Calculated properties

HfV2O5 in Cc
functional: r2SCAN+U
cell volume per atom: 11.3 Å³ per atom

Li22Mg5Mn4N18 in P1
functional: r2SCANh
cell volume per atom: 9.9 Å³ per atom